Calculated properties

[PBEsol] Li2BaSiSTeSe2 [Cm]: E_form = -1.17 eV/atom
[MS1] MnNi₃SeTe₃ [R3m] (remark: doubtful: it includes the strain energy of another functional's geometry): E_form = -0.15 eV/atom
[r²SCAN+SOC] Au₂BaLaSn₂ [P-3m1] (remark: doubtful: it includes the strain energy of another functional's geometry): E_form = -0.88 eV/atom
[PBEsol] Au₃Ni₈Pt₈Sc₄Zn [Fmm2]: E_form = -0.58 eV/atom